r²SCAN + SOC run on orthorhombic thallium(III) phosphate (TlPO₄) [Cmcm, #63], holes finished: Seebeck coefficient at 900 K (doping 1e+18 per cm³) = 780 μV/K, Seebeck coefficient at 900 K (doping 1e+19 per cm³) = 584 μV/K, Seebeck coefficient at 900 K (doping 1e+20 per cm³) = 387 μV/K, Seebeck coefficient at 900 K (doping 1e+21 per cm³) = 200 μV/K
r²SCAN + SOC run on cubic zirconia [Fm-3m, #225], electrons in the conduction band finished: Seebeck coefficient at 900 K (doping 1e+18 per cm³) = -731 μV/K, Seebeck coefficient at 900 K (doping 1e+19 per cm³) = -533 μV/K, Seebeck coefficient at 900 K (doping 1e+20 per cm³) = -339 μV/K, Seebeck coefficient at 900 K (doping 1e+21 per cm³) = -177 μV/K
HSE06 + SOC run on rhombohedral Ca₃GeN₃ [R-3, #148], holes finished: Seebeck coefficient at 900 K (doping 1e+18 per cm³) = 719 μV/K, Seebeck coefficient at 900 K (doping 1e+19 per cm³) = 544 μV/K, Seebeck coefficient at 900 K (doping 1e+20 per cm³) = 346 μV/K, Seebeck coefficient at 900 K (doping 1e+21 per cm³) = 152 μV/K
HSE06 + SOC run on hexagonal SnHgCa [P6₃mc, #186], electrons in the conduction band finished: Seebeck coefficient at 900 K (doping 1e+18 per cm³) = -61 μV/K, Seebeck coefficient at 900 K (doping 1e+19 per cm³) = -62 μV/K, Seebeck coefficient at 900 K (doping 1e+20 per cm³) = -71 μV/K, Seebeck coefficient at 900 K (doping 1e+21 per cm³) = -84 μV/K
r²SCAN + SOC run on monoclinic RhTeCl [C2/m, #12], electrons in the conduction band (remark: The undoped crystal's own electrons and holes change the coefficient by 10 μV/K or more up to 10¹⁹ per cm³ at 900 K, and the second set's often at heavier doping and lower temperature too. Those values hang on the gap, and on giving electrons and holes the same relaxation time. r2SCAN usually makes a gap too narrow. HSE06 gives these bands a gap of 1.63 eV) finished: Seebeck coefficient at 900 K (doping 1e+18 per cm³) = -391 μV/K, Seebeck coefficient at 900 K (doping 1e+19 per cm³) = -532 μV/K, Seebeck coefficient at 900 K (doping 1e+20 per cm³) = -358 μV/K, Seebeck coefficient at 900 K (doping 1e+21 per cm³) = -171 μV/K
r²SCAN + SOC run on trigonal ScCu₂YO₄ [P-3m1, #164], electrons in the conduction band finished: Seebeck coefficient at 900 K (doping 1e+18 per cm³) = -746 μV/K, Seebeck coefficient at 900 K (doping 1e+19 per cm³) = -548 μV/K, Seebeck coefficient at 900 K (doping 1e+20 per cm³) = -351 μV/K, Seebeck coefficient at 900 K (doping 1e+21 per cm³) = -164 μV/K
HSE06 + SOC run on monoclinic Bi₂Ba₄O [P2₁/m, #11], electrons in the conduction band finished: Seebeck coefficient at 900 K (doping 1e+18 per cm³) = -324 μV/K, Seebeck coefficient at 900 K (doping 1e+19 per cm³) = -297 μV/K, Seebeck coefficient at 900 K (doping 1e+20 per cm³) = -158 μV/K, Seebeck coefficient at 900 K (doping 1e+21 per cm³) = -56 μV/K
r²SCAN + SOC run on orthorhombic Rb₂O₂H₂SeCl₄ [Cmc2₁, #36], electrons in the conduction band finished: Seebeck coefficient at 900 K (doping 1e+18 per cm³) = -740 μV/K, Seebeck coefficient at 900 K (doping 1e+19 per cm³) = -541 μV/K, Seebeck coefficient at 900 K (doping 1e+20 per cm³) = -343 μV/K, Seebeck coefficient at 900 K (doping 1e+21 per cm³) = -142 μV/K
HSE06 + SOC run on Li7VN4 [P42/nmc], electrons finished: Seebeck coefficient at 900 K (doping 1e+18 per cm³) = -708 μV/K, Seebeck coefficient at 900 K (doping 1e+19 per cm³) = -509 μV/K, Seebeck coefficient at 900 K (doping 1e+20 per cm³) = -312 μV/K, Seebeck coefficient at 900 K (doping 1e+21 per cm³) = -130 μV/K
HSE06 + SOC run on double perovskite strontium magnesium molybdate [I4/m, #87], holes finished: Seebeck coefficient at 900 K (doping 1e+18 per cm³) = 841 μV/K, Seebeck coefficient at 900 K (doping 1e+19 per cm³) = 643 μV/K, Seebeck coefficient at 900 K (doping 1e+20 per cm³) = 445 μV/K, Seebeck coefficient at 900 K (doping 1e+21 per cm³) = 248 μV/K
HSE06 + SOC run on AgCu2NbSe4 [P-42m], holes finished: Seebeck coefficient at 900 K (doping 1e+18 per cm³) = 691 μV/K, Seebeck coefficient at 900 K (doping 1e+19 per cm³) = 493 μV/K, Seebeck coefficient at 900 K (doping 1e+20 per cm³) = 299 μV/K, Seebeck coefficient at 900 K (doping 1e+21 per cm³) = 129 μV/K
HSE06 + SOC run on monoclinic Sn₂Ba₄O [P2₁/m, #11], electrons in the conduction band finished: Seebeck coefficient at 900 K (doping 1e+18 per cm³) = -24 μV/K, Seebeck coefficient at 900 K (doping 1e+19 per cm³) = -27 μV/K, Seebeck coefficient at 900 K (doping 1e+20 per cm³) = -55 μV/K, Seebeck coefficient at 900 K (doping 1e+21 per cm³) = -77 μV/K
HSE06 + SOC run on tetragonal AlAg₂BS₄ [I-4, #82], electrons in the conduction band finished: Seebeck coefficient at 900 K (doping 1e+18 per cm³) = -526 μV/K, Seebeck coefficient at 900 K (doping 1e+19 per cm³) = -333 μV/K, Seebeck coefficient at 900 K (doping 1e+20 per cm³) = -172 μV/K
HSE06 + SOC run on cubic RhSbS [P2₁3, #198], holes finished: Seebeck coefficient at 900 K (doping 1e+18 per cm³) = 701 μV/K, Seebeck coefficient at 900 K (doping 1e+19 per cm³) = 505 μV/K, Seebeck coefficient at 900 K (doping 1e+20 per cm³) = 310 μV/K, Seebeck coefficient at 900 K (doping 1e+21 per cm³) = 136 μV/K
HSE06 + SOC run on monoclinic scandium tantalate (ScTaO₄) [P2₁/c, #14], holes finished: Seebeck coefficient at 900 K (doping 1e+18 per cm³) = 744 μV/K, Seebeck coefficient at 900 K (doping 1e+19 per cm³) = 546 μV/K, Seebeck coefficient at 900 K (doping 1e+20 per cm³) = 350 μV/K, Seebeck coefficient at 900 K (doping 1e+21 per cm³) = 169 μV/K
r²SCAN + SOC run on CaP2N4 [Cc], electrons finished: Seebeck coefficient at 900 K (doping 1e+18 per cm³) = -758 μV/K, Seebeck coefficient at 900 K (doping 1e+19 per cm³) = -560 μV/K, Seebeck coefficient at 900 K (doping 1e+20 per cm³) = -364 μV/K, Seebeck coefficient at 900 K (doping 1e+21 per cm³) = -186 μV/K
r²SCAN + SOC run on rhombohedral AgBiS₂O₈ [R-3, #148], holes finished: Seebeck coefficient at 900 K (doping 1e+18 per cm³) = 826 μV/K, Seebeck coefficient at 900 K (doping 1e+19 per cm³) = 628 μV/K, Seebeck coefficient at 900 K (doping 1e+20 per cm³) = 430 μV/K, Seebeck coefficient at 900 K (doping 1e+21 per cm³) = 230 μV/K
r²SCAN + SOC run on cubic Au₃La₃Sb₄ [I-43d, #220], electrons in the conduction band (remark: The undoped crystal's own electrons and holes change the coefficient by 10 μV/K or more up to 10¹⁸ per cm³ at 600 K and up to 10¹⁹ at 900 K, and the second set's often at heavier doping and lower temperature too. Those values hang on the gap, and on giving electrons and holes the same relaxation time. r2SCAN usually makes a gap too narrow. HSE06 gives these bands a gap of 0.77 eV) finished: Seebeck coefficient at 900 K (doping 1e+18 per cm³) = -304 μV/K, Seebeck coefficient at 900 K (doping 1e+19 per cm³) = -394 μV/K, Seebeck coefficient at 900 K (doping 1e+20 per cm³) = -259 μV/K, Seebeck coefficient at 900 K (doping 1e+21 per cm³) = -96 μV/K
HSE06 + SOC run on PtAsP [P213], electrons finished: Seebeck coefficient at 900 K (doping 1e+18 per cm³) = -612 μV/K, Seebeck coefficient at 900 K (doping 1e+19 per cm³) = -443 μV/K, Seebeck coefficient at 900 K (doping 1e+20 per cm³) = -266 μV/K, Seebeck coefficient at 900 K (doping 1e+21 per cm³) = -149 μV/K
HSE06 + SOC run on alpha-boron, electrons in the conduction band finished: Seebeck coefficient at 900 K (doping 1e+18 per cm³) = -781 μV/K, Seebeck coefficient at 900 K (doping 1e+19 per cm³) = -583 μV/K, Seebeck coefficient at 900 K (doping 1e+20 per cm³) = -385 μV/K, Seebeck coefficient at 900 K (doping 1e+21 per cm³) = -194 μV/K
HSE06 + SOC run on monoclinic MgBi₂O₄ [C2/m, #12], electrons in the conduction band finished: Seebeck coefficient at 900 K (doping 1e+18 per cm³) = -578 μV/K, Seebeck coefficient at 900 K (doping 1e+19 per cm³) = -381 μV/K, Seebeck coefficient at 900 K (doping 1e+20 per cm³) = -194 μV/K, Seebeck coefficient at 900 K (doping 1e+21 per cm³) = -81 μV/K
r²SCAN + SOC run on hexagonal Sn₅Ir₆B₂ [P-62m, #189], electrons in the conduction band (remark: The undoped crystal's own electrons and holes change the coefficient by 10 μV/K or more up to 10²¹ per cm³ at 300 K, up to 10²¹ at 600 K and up to 10²¹ at 900 K, and the second set's often at heavier doping and lower temperature too. Those values, of which some even have their sign reversed, hang on the overlap, and on giving electrons and holes the same relaxation time. r2SCAN can close a real gap. HSE06 gives these bands no gap) finished: Seebeck coefficient at 900 K (doping 1e+18 per cm³) = 6 μV/K, Seebeck coefficient at 900 K (doping 1e+19 per cm³) = 6 μV/K, Seebeck coefficient at 900 K (doping 1e+20 per cm³) = 5 μV/K, Seebeck coefficient at 900 K (doping 1e+21 per cm³) = 3 μV/K
HSE06 + SOC run on orthorhombic LaOS [Cmce, #64], electrons in the conduction band finished: Seebeck coefficient at 900 K (doping 1e+18 per cm³) = -785 μV/K, Seebeck coefficient at 900 K (doping 1e+19 per cm³) = -586 μV/K, Seebeck coefficient at 900 K (doping 1e+20 per cm³) = -388 μV/K, Seebeck coefficient at 900 K (doping 1e+21 per cm³) = -189 μV/K
r²SCAN + SOC run on tetragonal Pt₄SeS₃ [P-4m2, #115], holes (remark: The undoped crystal's own electrons and holes change the coefficient by 10 μV/K or more up to 10¹⁸ per cm³ at 600 K and up to 10¹⁹ at 900 K, and the second set's often at heavier doping and lower temperature too. Those values hang on the gap, and on giving electrons and holes the same relaxation time. r2SCAN usually makes a gap too narrow. HSE06 gives these bands a gap of 1.44 eV) finished: Seebeck coefficient at 900 K (doping 1e+18 per cm³) = 44 μV/K, Seebeck coefficient at 900 K (doping 1e+19 per cm³) = 276 μV/K, Seebeck coefficient at 900 K (doping 1e+20 per cm³) = 367 μV/K, Seebeck coefficient at 900 K (doping 1e+21 per cm³) = 199 μV/K
HSE06 + SOC run on NaBN2H6 [P21/c], holes (remark: The holes are so heavy that they may hop rather than move in bands, which the calculation assumes) finished: Seebeck coefficient at 900 K (doping 1e+18 per cm³) = 815 μV/K, Seebeck coefficient at 900 K (doping 1e+19 per cm³) = 616 μV/K, Seebeck coefficient at 900 K (doping 1e+20 per cm³) = 418 μV/K, Seebeck coefficient at 900 K (doping 1e+21 per cm³) = 214 μV/K
r²SCAN + SOC run on BiInO2 [P63/mmc], holes (remark: The undoped crystal's own electrons and holes change the coefficient by 10 μV/K or more up to 10²¹ per cm³ at 300 K, up to 10²¹ at 600 K and up to 10²¹ at 900 K, and the second set's often at heavier doping and lower temperature too. Those values, of which some even have their sign reversed, hang on the overlap, and on giving electrons and holes the same relaxation time. r2SCAN can close a real gap) finished: Seebeck coefficient at 900 K (doping 1e+18 per cm³) = 1 μV/K, Seebeck coefficient at 900 K (doping 1e+19 per cm³) = 1 μV/K, Seebeck coefficient at 900 K (doping 1e+20 per cm³) = 1 μV/K, Seebeck coefficient at 900 K (doping 1e+21 per cm³) = -1 μV/K
HSE06 + SOC run on cubic GaIrRuTi [F-43m, #216], electrons in the conduction band finished: Seebeck coefficient at 900 K (doping 1e+18 per cm³) = 114 μV/K, Seebeck coefficient at 900 K (doping 1e+19 per cm³) = -82 μV/K, Seebeck coefficient at 900 K (doping 1e+20 per cm³) = -377 μV/K, Seebeck coefficient at 900 K (doping 1e+21 per cm³) = -202 μV/K
r²SCAN + SOC run on hexagonal SnCuLu [P6₃mc, #186], holes (remark: The undoped crystal's own electrons and holes change the coefficient by 10 μV/K or more up to 10²¹ per cm³ at 300 K, up to 10²¹ at 600 K and up to 10²¹ at 900 K, and the second set's often at heavier doping and lower temperature too. Those values, of which some even have their sign reversed, hang on the overlap, and on giving electrons and holes the same relaxation time. r2SCAN can close a real gap. HSE06 gives these bands no gap) finished: Seebeck coefficient at 900 K (doping 1e+18 per cm³) = -29 μV/K, Seebeck coefficient at 900 K (doping 1e+19 per cm³) = -29 μV/K, Seebeck coefficient at 900 K (doping 1e+20 per cm³) = -28 μV/K, Seebeck coefficient at 900 K (doping 1e+21 per cm³) = -8 μV/K
r²SCAN + SOC run on tetragonal ZnMgS₂ [P-4m2, #115], holes finished: Seebeck coefficient at 900 K (doping 1e+18 per cm³) = 792 μV/K, Seebeck coefficient at 900 K (doping 1e+19 per cm³) = 594 μV/K, Seebeck coefficient at 900 K (doping 1e+20 per cm³) = 397 μV/K, Seebeck coefficient at 900 K (doping 1e+21 per cm³) = 206 μV/K
r²SCAN + SOC run on cubic Sc₄Au₃LaO₁₂ [Im-3, #204], electrons in the conduction band finished: Seebeck coefficient at 900 K (doping 1e+18 per cm³) = -783 μV/K, Seebeck coefficient at 900 K (doping 1e+19 per cm³) = -585 μV/K, Seebeck coefficient at 900 K (doping 1e+20 per cm³) = -387 μV/K, Seebeck coefficient at 900 K (doping 1e+21 per cm³) = -196 μV/K
HSE06 + SOC run on Ca2Ti2SnO8 [C2/m], holes finished: Seebeck coefficient at 900 K (doping 1e+18 per cm³) = 870 μV/K, Seebeck coefficient at 900 K (doping 1e+19 per cm³) = 672 μV/K, Seebeck coefficient at 900 K (doping 1e+20 per cm³) = 473 μV/K, Seebeck coefficient at 900 K (doping 1e+21 per cm³) = 276 μV/K
r²SCAN + SOC run on orthorhombic KN₃H₈ [C222₁, #20], holes (remark: The holes are so heavy that they may hop rather than move in bands, which the calculation assumes) finished: Seebeck coefficient at 900 K (doping 1e+18 per cm³) = 834 μV/K, Seebeck coefficient at 900 K (doping 1e+19 per cm³) = 635 μV/K, Seebeck coefficient at 900 K (doping 1e+20 per cm³) = 436 μV/K, Seebeck coefficient at 900 K (doping 1e+21 per cm³) = 237 μV/K